Simulation summary

Formula; Case; Method; Remark; ΔE‡ for 10 Å migration from the lowest-energy site [eV]
excess Sc atom in non-crystalline Si₃N₄; charge +1, mean over cells; PBEsol on r²SCAN geometries; "not checked against measurements; a learned potential made the glass; the guest binds to a flaw of the glass in some cells; a lower path may be missing"; 4.26
an extra Mg atom in organosilicate glass (SiCOH) with one methyl group to each Si; charge +2, mean over cells; r²SCAN; "not checked against measurements; the glass is a bond-switching model"; 2.15